Simulation summary

Se-substituted SnO2 (P42/mnm, O-site dopant fraction x = 2.08%, N_Se = 1.1×10²¹ cm⁻³), periodic array of neutral dopants, at the undoped r2SCAN lattice, site symmetry m, no spin-orbit coupling | TASK on r²SCAN geometries (remark: not checked against measurements; another form is close in energy, and other methods may prefer it) | ΔE_V on doping (host-core aligned): -0.080 eV | remaining spectral weight at the top of the valence band: 84 % | fraction of the valence band edge state on selenium: 1.7 % | energy shift of the bottom of the conduction band on doping, with the cores of the host atoms lined up: 0.107 eV | conduction-band-edge spectral weight after doping: 97 % | Se character at the bottom of the conduction band: 1.9 %
1.56 at.% B-substituted Ge (Fd-3m, impurity density 6.8×10²⁰ cm⁻³), periodic array of neutral dopants, at the undoped r2SCAN lattice, no spin-orbit coupling, conduction band edge taken at L | LAK on r²SCAN geometries (remark: not checked against measurements) | ΔE_V on doping (host-core aligned): 0.057 eV | remaining spectral weight at the top of the valence band: 99 % | fraction of the valence band edge state on boron: 1.3 % | energy shift of the bottom of the conduction band on doping, with the cores of the host atoms lined up: 0.023 eV | conduction-band-edge spectral weight after doping: 99 % | B character at the bottom of the conduction band: 1.0 %
Ge-substituted InGaZnO4 (R3m, 25% of the In sublattice, 3.1×10²¹ cm⁻³), crystal with Ga and Zn in separate layers, periodic array of neutral dopants, at the undoped r2SCAN lattice, no spin-orbit coupling | HSE06 on r²SCAN geometries (remark: not checked against measurements) | ΔE_V on doping (host-core aligned): 0.046 eV | remaining spectral weight at the top of the valence band: 97 % | fraction of the valence band edge state on germanium: 0.0 % | energy shift of the bottom of the conduction band on doping, with the cores of the host atoms lined up: -0.599 eV | conduction-band-edge spectral weight after doping: 92 % | Ge character at the bottom of the conduction band: 9.0 %
Ia-3 phase of In2O3 in which yttrium substitutes for 6.25% of the indium atoms (1.9×10²¹ dopants per cm³), periodic array of neutral dopants, site beside 6 O, at the undoped r2SCAN lattice, site symmetry 2, no spin-orbit coupling | TASK on r²SCAN geometries (remark: not checked against measurements; another form is close in energy, and other methods may prefer it) | ΔE_V on doping (host-core aligned): -0.036 eV | remaining spectral weight at the top of the valence band: 95 % | fraction of the valence band edge state on yttrium: 0.3 % | energy shift of the bottom of the conduction band on doping, with the cores of the host atoms lined up: 0.209 eV | conduction-band-edge spectral weight after doping: 93 % | Y character at the bottom of the conduction band: 1.3 %
heavily zirconium-doped ZnO (P63mc, 6.25% of the zinc replaced, 2.6×10²¹ dopant atoms/cm³), periodic array of neutral dopants, at the undoped r2SCAN lattice, no spin-orbit coupling | TASK on r²SCAN geometries (remark: not checked against measurements) | ΔE_V on doping (host-core aligned): 0.061 eV | remaining spectral weight at the top of the valence band: 67 % | fraction of the valence band edge state on zirconium: 0.1 % | energy shift of the bottom of the conduction band on doping, with the cores of the host atoms lined up: -0.264 eV | conduction-band-edge spectral weight after doping: 94 % | Zr character at the bottom of the conduction band: 2.2 %
heavily zirconium-doped ZnO (P63mc, 2.78% of the zinc replaced, 1.2×10²¹ dopant atoms/cm³), periodic array of neutral dopants, at the undoped r2SCAN lattice, no spin-orbit coupling | LAK on r²SCAN geometries (remark: not checked against measurements) | ΔE_V on doping (host-core aligned): -0.001 eV | remaining spectral weight at the top of the valence band: 82 % | fraction of the valence band edge state on zirconium: 0.1 % | energy shift of the bottom of the conduction band on doping, with the cores of the host atoms lined up: -0.023 eV | conduction-band-edge spectral weight after doping: 97 % | Zr character at the bottom of the conduction band: 1.1 %
SiGe:N (F-43m, [N] = 1.5×10²¹ cm⁻³, 6.25% of the Ge sublattice), ordered alloy, periodic array of neutral dopants, at the undoped r2SCAN lattice, site symmetry 3m, no spin-orbit coupling | LAK on r²SCAN geometries (remark: not checked against measurements; another form is close in energy, and other methods may prefer it) | ΔE_V on doping (host-core aligned): -0.081 eV | remaining spectral weight at the top of the valence band: 80 % | fraction of the valence band edge state on nitrogen: 2.9 % | VB edge exchange splitting (minority spin minus majority spin): -0.033 eV | energy shift of the bottom of the conduction band on doping, with the cores of the host atoms lined up: -0.088 eV | conduction-band-edge spectral weight after doping: 51 %
Hf-substituted InGaZnO4 (R3m, 11.1% of the Zn sublattice, 1.4×10²¹ cm⁻³), crystal with Ga and Zn in separate layers, periodic array of neutral dopants, at the undoped r2SCAN lattice, no spin-orbit coupling | HSE06 on r²SCAN geometries (remark: not checked against measurements) | ΔE_V on doping (host-core aligned): -0.194 eV | remaining spectral weight at the top of the valence band: 57 % | fraction of the valence band edge state on hafnium: 0.2 % | energy shift of the bottom of the conduction band on doping, with the cores of the host atoms lined up: -0.310 eV | conduction-band-edge spectral weight after doping: 99 % | Hf character at the bottom of the conduction band: 1.0 %
Ta-doped 2H-MoS2 (P63/mmc, 12.5% of Mo sites substituted, 2.3×10²¹ cm⁻³), bulk layered crystal, periodic array of neutral dopants, at the undoped r2SCAN+rVV10 lattice, no spin-orbit coupling | HSE06 on r²SCAN+rVV10 geometries (remark: not checked against measurements) | ΔE_V on doping (host-core aligned): 0.319 eV | remaining spectral weight at the top of the valence band: 90 % | fraction of the valence band edge state on tantalum: 8.4 % | energy shift of the bottom of the conduction band on doping, with the cores of the host atoms lined up: 0.108 eV | conduction-band-edge spectral weight after doping: 92 % | Ta character at the bottom of the conduction band: 1.5 %
Ti-substituted InGaZnO4 (R3m, 25% of the In sublattice, 3.1×10²¹ cm⁻³), crystal with Ga and Zn in separate layers, periodic array of neutral dopants, at the undoped r2SCAN lattice, no spin-orbit coupling | TASK on r²SCAN geometries (remark: not checked against measurements; dopant states pin the Fermi level, so the carrier count is an estimate) | ΔE_V on doping (host-core aligned): 0.008 eV | remaining spectral weight at the top of the valence band: 98 % | fraction of the valence band edge state on titanium: 0.1 % | VB edge exchange splitting (minority spin minus majority spin): 0.000 eV | energy shift of the bottom of the conduction band on doping, with the cores of the host atoms lined up: 0.230 eV | conduction-band-edge spectral weight after doping: 73 %
Si3Ge (P-4m2) with P on 1.56% of the Ge sites (1.9×10²⁰ cm⁻³), ordered alloy, periodic array of neutral dopants, at the undoped r2SCAN lattice, no spin-orbit coupling | r2SCAN (remark: not checked against measurements) | ΔE_V on doping (host-core aligned): -0.011 eV | remaining spectral weight at the top of the valence band: 98 % | fraction of the valence band edge state on phosphorus: 0.2 % | energy shift of the bottom of the conduction band on doping, with the cores of the host atoms lined up: -0.032 eV | conduction-band-edge spectral weight after doping: 98 % | P character at the bottom of the conduction band: 1.6 %
heavily beryllium-doped ZnO (P63mc, 6.25% of the zinc replaced, 2.6×10²¹ dopant atoms/cm³), periodic array of neutral dopants, at the undoped r2SCAN lattice, no spin-orbit coupling | r2SCAN (remark: not checked against measurements) | ΔE_V on doping (host-core aligned): -0.072 eV | remaining spectral weight at the top of the valence band: 87 % | fraction of the valence band edge state on beryllium: 0.0 % | energy shift of the bottom of the conduction band on doping, with the cores of the host atoms lined up: 0.044 eV | conduction-band-edge spectral weight after doping: 99 % | Be character at the bottom of the conduction band: 1.9 %
magnesium-doped P6₃mc GaN with 2.08% substitution on the gallium sublattice (9.2×10²⁰ dopant atoms/cm³), periodic array of neutral dopants, at the undoped r2SCAN lattice, no spin-orbit coupling | r2SCAN (remark: not checked against measurements) | ΔE_V on doping (host-core aligned): 0.046 eV | remaining spectral weight at the top of the valence band: 96 % | fraction of the valence band edge state on magnesium: 0.3 % | energy shift of the bottom of the conduction band on doping, with the cores of the host atoms lined up: 0.076 eV | conduction-band-edge spectral weight after doping: 99 % | Mg character at the bottom of the conduction band: 0.2 %
Zr-substituted R3m InGaZnO4 (Ga-site fraction 6.25%, dopant density 7.7×10²⁰ cm⁻³), crystal with Ga and Zn in separate layers, periodic array of neutral dopants, at the undoped r2SCAN lattice, no spin-orbit coupling | LAK on r²SCAN geometries (remark: not checked against measurements) | ΔE_V on doping (host-core aligned): -0.026 eV | remaining spectral weight at the top of the valence band: 96 % | fraction of the valence band edge state on zirconium: 0.1 % | energy shift of the bottom of the conduction band on doping, with the cores of the host atoms lined up: 0.043 eV | conduction-band-edge spectral weight after doping: 98 % | Zr character at the bottom of the conduction band: 0.5 %
SiGe (F-43m) with B on 3.7% of the Ge sites (8.7×10²⁰ cm⁻³), ordered alloy, periodic array of neutral dopants, at the undoped r2SCAN lattice, no spin-orbit coupling | r2SCAN (remark: not checked against measurements) | ΔE_V on doping (host-core aligned): 0.066 eV | remaining spectral weight at the top of the valence band: 99 % | fraction of the valence band edge state on boron: 1.8 % | energy shift of the bottom of the conduction band on doping, with the cores of the host atoms lined up: 0.041 eV | conduction-band-edge spectral weight after doping: 98 % | B character at the bottom of the conduction band: 0.6 %
heavily zinc-doped GaN (P63mc, 6.25% of the gallium replaced, 2.7×10²¹ dopant atoms/cm³), periodic array of neutral dopants, at the undoped r2SCAN lattice, no spin-orbit coupling | TASK on r²SCAN geometries (remark: not checked against measurements) | ΔE_V on doping (host-core aligned): 0.277 eV | remaining spectral weight at the top of the valence band: 66 % | fraction of the valence band edge state on zinc: 10 % | VB edge exchange splitting (minority spin minus majority spin): 0.200 eV | energy shift of the bottom of the conduction band on doping, with the cores of the host atoms lined up: 0.121 eV | conduction-band-edge spectral weight after doping: 99 %
heavily arsenic-doped Si3Ge (P-4m2) with 12.5% germanium-site substitution (1.5×10²¹ cm⁻³), ordered alloy, periodic array of neutral dopants, at the undoped r2SCAN lattice, no spin-orbit coupling | r2SCAN (remark: not checked against measurements) | ΔE_V on doping (host-core aligned): -0.108 eV | remaining spectral weight at the top of the valence band: 98 % | fraction of the valence band edge state on arsenic: 2.8 % | energy shift of the bottom of the conduction band on doping, with the cores of the host atoms lined up: -0.207 eV | conduction-band-edge spectral weight after doping: 91 % | As character at the bottom of the conduction band: 9.7 %
1.85 at.% B-substituted Si (Fd-3m, impurity density 9.2×10²⁰ cm⁻³), periodic array of neutral dopants, at the undoped r2SCAN lattice, no spin-orbit coupling | HSE06 on r²SCAN geometries (remark: not checked against measurements) | ΔE_V on doping (host-core aligned): 0.128 eV | remaining spectral weight at the top of the valence band: 99 % | fraction of the valence band edge state on boron: 2.5 % | energy shift of the bottom of the conduction band on doping, with the cores of the host atoms lined up: 0.077 eV | conduction-band-edge spectral weight after doping: 99 % | B character at the bottom of the conduction band: 0.7 %
silicon-doped P6₃mc GaN with 1.39% substitution on the gallium sublattice (6.1×10²⁰ dopant atoms/cm³), periodic array of neutral dopants, at the undoped r2SCAN lattice, no spin-orbit coupling | r2SCAN (remark: not checked against measurements) | ΔE_V on doping (host-core aligned): -0.036 eV | remaining spectral weight at the top of the valence band: 98 % | fraction of the valence band edge state on silicon: 0.1 % | energy shift of the bottom of the conduction band on doping, with the cores of the host atoms lined up: -0.036 eV | conduction-band-edge spectral weight after doping: 100 % | Si character at the bottom of the conduction band: 0.4 %
In2O3 (cubic, Ia-3) with a substitutional W content of 9.5×10²⁰/cm³ (3.12% of In lattice sites), periodic array of neutral dopants, site beside 6 O, at the undoped r2SCAN lattice, site symmetry 2, no spin-orbit coupling | HSE06 on r²SCAN geometries (remark: not checked against measurements; another form is close in energy, and other methods may prefer it) | ΔE_V on doping (host-core aligned): -0.057 eV | remaining spectral weight at the top of the valence band: 93 % | fraction of the valence band edge state on tungsten: 0.0 % | VB edge exchange splitting (minority spin minus majority spin): 0.021 eV | energy shift of the bottom of the conduction band on doping, with the cores of the host atoms lined up: -0.083 eV | conduction-band-edge spectral weight after doping: 94 %
Ga-doped Si3Ge (P-4m2, 6.25% of Ge sites substituted, 7.5×10²⁰ cm⁻³), ordered alloy, periodic array of neutral dopants, at the undoped r2SCAN lattice, no spin-orbit coupling | HSE06 on r²SCAN geometries (remark: not checked against measurements) | ΔE_V on doping (host-core aligned): 0.149 eV | remaining spectral weight at the top of the valence band: 97 % | fraction of the valence band edge state on gallium: 3.9 % | energy shift of the bottom of the conduction band on doping, with the cores of the host atoms lined up: 0.071 eV | conduction-band-edge spectral weight after doping: 98 % | Ga character at the bottom of the conduction band: 2.0 %
GaAs:B (F-43m, [B] = 1.4×10²¹ cm⁻³, 6.25% of the Ga sublattice), periodic array of neutral dopants, at the undoped r2SCAN lattice, no spin-orbit coupling | HSE06 on r²SCAN geometries (remark: not checked against measurements) | ΔE_V on doping (host-core aligned): 0.002 eV | remaining spectral weight at the top of the valence band: 96 % | fraction of the valence band edge state on boron: 1.0 % | energy shift of the bottom of the conduction band on doping, with the cores of the host atoms lined up: -0.151 eV | conduction-band-edge spectral weight after doping: 96 % | B character at the bottom of the conduction band: 4.0 %
β-Ga2O3:Cl (C2/m) with [Cl] = 3.2×10²¹ cm⁻³ (5.56% of the O sites), periodic array of neutral dopants, site beside 3 Ga (1 of them tetrahedral), at the undoped r2SCAN lattice, no spin-orbit coupling | LAK on r²SCAN geometries (remark: not checked against measurements) | ΔE_V on doping (host-core aligned): -0.004 eV | remaining spectral weight at the top of the valence band: 88 % | fraction of the valence band edge state on chlorine: 5.9 % | energy shift of the bottom of the conduction band on doping, with the cores of the host atoms lined up: 0.005 eV | conduction-band-edge spectral weight after doping: 94 % | Cl character at the bottom of the conduction band: 2.0 %
GaAs:Zn (F-43m, [Zn] = 1.4×10²¹ cm⁻³, 6.25% of the Ga sublattice), periodic array of neutral dopants, at the undoped r2SCAN lattice, no spin-orbit coupling | HSE06 on r²SCAN geometries (remark: not checked against measurements) | ΔE_V on doping (host-core aligned): 0.134 eV | remaining spectral weight at the top of the valence band: 98 % | fraction of the valence band edge state on zinc: 2.6 % | energy shift of the bottom of the conduction band on doping, with the cores of the host atoms lined up: 0.114 eV | conduction-band-edge spectral weight after doping: 97 % | Zn character at the bottom of the conduction band: 1.6 %
Ia-3 phase of In2O3 in which germanium substitutes for 6.25% of the indium atoms (1.9×10²¹ dopants per cm³), periodic array of neutral dopants, site beside 6 O, at the undoped r2SCAN lattice, site symmetry -3, no spin-orbit coupling | TASK on r²SCAN geometries (remark: not checked against measurements; another form is close in energy, and other methods may prefer it) | ΔE_V on doping (host-core aligned): -0.042 eV | remaining spectral weight at the top of the valence band: 89 % | fraction of the valence band edge state on germanium: 0.2 % | energy shift of the bottom of the conduction band on doping, with the cores of the host atoms lined up: -0.266 eV | conduction-band-edge spectral weight after doping: 96 % | Ge character at the bottom of the conduction band: 4.6 %
InP:S (F-43m, [S] = 1.2×10²¹ cm⁻³, 6.25% of the P sublattice), periodic array of neutral dopants, at the undoped r2SCAN+rVV10 lattice, no spin-orbit coupling | TASK on r²SCAN geometries (remark: not checked against measurements) | ΔE_V on doping (host-core aligned): -0.127 eV | remaining spectral weight at the top of the valence band: 96 % | fraction of the valence band edge state on sulfur: 2.3 % | energy shift of the bottom of the conduction band on doping, with the cores of the host atoms lined up: -0.224 eV | conduction-band-edge spectral weight after doping: 96 % | S character at the bottom of the conduction band: 3.9 %
Be-substituted InGaZnO4 (R3m, 11.1% of the Zn sublattice, 1.4×10²¹ cm⁻³), crystal with Ga and Zn in separate layers, periodic array of neutral dopants, at the undoped r2SCAN lattice, no spin-orbit coupling | LAK on r²SCAN geometries (remark: not checked against measurements) | ΔE_V on doping (host-core aligned): -0.073 eV | remaining spectral weight at the top of the valence band: 82 % | fraction of the valence band edge state on beryllium: 0.1 % | energy shift of the bottom of the conduction band on doping, with the cores of the host atoms lined up: 0.010 eV | conduction-band-edge spectral weight after doping: 100 % | Be character at the bottom of the conduction band: 0.6 %
0.463 at.% Sn-substituted Ge (Fd-3m, impurity density 2.0×10²⁰ cm⁻³), periodic array of neutral dopants, at the undoped r2SCAN lattice, no spin-orbit coupling, conduction band edge taken at L | TASK on r²SCAN geometries (remark: not checked against measurements) | ΔE_V on doping (host-core aligned): 0.006 eV | remaining spectral weight at the top of the valence band: 100 % | fraction of the valence band edge state on tin: 0.7 % | energy shift of the bottom of the conduction band on doping, with the cores of the host atoms lined up: 0.006 eV | conduction-band-edge spectral weight after doping: 100 % | Sn character at the bottom of the conduction band: 0.4 %
In2O3 (Ia-3) with Si on 6.25% of the In sites (1.9×10²¹ cm⁻³), periodic array of neutral dopants, site beside 6 O, at the undoped r2SCAN lattice, site symmetry -3, no spin-orbit coupling | LAK on r²SCAN geometries (remark: not checked against measurements; another form is close in energy, and other methods may prefer it) | ΔE_V on doping (host-core aligned): 0.012 eV | remaining spectral weight at the top of the valence band: 77 % | fraction of the valence band edge state on silicon: 0.1 % | energy shift of the bottom of the conduction band on doping, with the cores of the host atoms lined up: -0.118 eV | conduction-band-edge spectral weight after doping: 97 % | Si character at the bottom of the conduction band: 2.0 %
hexagonal 2H-MoSe2 (P63/mmc) with Mo sites 4.17% occupied by Ta (6.7×10²⁰ dopants/cm³), bulk layered crystal, periodic array of neutral dopants, at the undoped r2SCAN+rVV10 lattice, no spin-orbit coupling | r²SCAN on r²SCAN+rVV10 geometries (remark: not checked against measurements) | ΔE_V on doping (host-core aligned): 0.062 eV | remaining spectral weight at the top of the valence band: 96 % | fraction of the valence band edge state on tantalum: 2.6 % | energy shift of the bottom of the conduction band on doping, with the cores of the host atoms lined up: 0.035 eV | conduction-band-edge spectral weight after doping: 97 % | Ta character at the bottom of the conduction band: 0.4 %
heavily iodine-doped ZnO (P63mc, 2.78% of the oxygen replaced, 1.2×10²¹ dopant atoms/cm³), periodic array of neutral dopants, at the undoped r2SCAN lattice, no spin-orbit coupling | LAK on r²SCAN geometries (remark: not checked against measurements) | ΔE_V on doping (host-core aligned): 0.022 eV | remaining spectral weight at the top of the valence band: 89 % | fraction of the valence band edge state on iodine: 2.1 % | energy shift of the bottom of the conduction band on doping, with the cores of the host atoms lined up: 0.046 eV | conduction-band-edge spectral weight after doping: 95 % | I character at the bottom of the conduction band: 1.2 %
heavily magnesium-doped ZnO (P63mc, 6.25% of the zinc replaced, 2.6×10²¹ dopant atoms/cm³), periodic array of neutral dopants, at the undoped r2SCAN lattice, no spin-orbit coupling | TASK on r²SCAN geometries (remark: not checked against measurements) | ΔE_V on doping (host-core aligned): -0.054 eV | remaining spectral weight at the top of the valence band: 93 % | fraction of the valence band edge state on magnesium: 0.1 % | energy shift of the bottom of the conduction band on doping, with the cores of the host atoms lined up: 0.109 eV | conduction-band-edge spectral weight after doping: 99 % | Mg character at the bottom of the conduction band: 0.9 %